We ran r²SCAN0 on BiK2SbS2Se2 [Cm, No. 8] (remark: doubtful: it includes the strain energy of another functional's geometry) and found that its energy relative to the composition-weighted average of KBiSSe and KSbSSe in their Cm forms is 3.271 meV atom⁻¹.